First-principles data

Bi1 Hg1 P1 (P3m1) was studied in r²SCAN, for the best-conducting or the mean polarisation (remark: above a zero of ε1 at 1.13 eV that is too damped to count), where its energy of the first plasmon for the polarisation of highest conductivity or averaged over polarisations equals 11.82 eV. Fe2MnAl (I4/mmm) was studied in r²SCAN, for the best-conducting or the mean polarisation (remark: above a zero of ε1 at 0.31 eV that is too damped to count), where its energy of the first plasmon for the polarisation of highest conductivity or averaged over polarisations equals 18.34 eV. HfPdCuIn (F-43m) was studied in r²SCAN+rVV10, for the best-conducting or the mean polarisation (remark: above a zero of ε1 at 0.78 eV that is too damped to count), where its energy of the first plasmon for the polarisation of highest conductivity or averaged over polarisations equals 13.45 eV. Hf3 N1 Zn3 (Fd-3m) was studied in r²SCAN, for the best-conducting or the mean polarisation (remark: above a zero of ε1 at 0.50 eV that is too damped to count), where its energy of the first plasmon for the polarisation of highest conductivity or averaged over polarisations equals 15.54 eV.